The initial uptake of RuO4 with no inhibitor on amorphous Si3N4 with 4.3 NH2 and 4.3 NH per nm² versus amorphous SiO2 with 4.1 OH per nm² (precursor at 10 Pa) was studied in transition-state theory on optB88-vdW//r2SCAN+rVV10 (no better than guessing on published processes) (remark: r2SCAN+rVV10 missed its lab check on sticking probabilities; first steps on ideal surfaces, not a film's selectivity; one patch of a glass that a learned potential made; the limits are for a further step that takes 1 s or no time; the slab has a lower form; this approach missed its lab check on selectivity), where its log₁₀ of uptake rate on Si3N4 over SiO2 (lower limit, 150 °C) equals 2.2, its log₁₀ of uptake rate on Si3N4 over SiO2 (lower limit, 250 °C) equals 1.7, its log₁₀ of uptake rate on Si3N4 over SiO2 (lower limit, 350 °C) equals -0.2, its upper estimate of the log10 relative uptake rate, Si3N4 versus SiO2, at 150 °C equals 14.3, its upper estimate of the log10 relative uptake rate, Si3N4 versus SiO2, at 250 °C equals 13.7 and its upper estimate of the log10 relative uptake rate, Si3N4 versus SiO2, at 350 °C equals 13.6.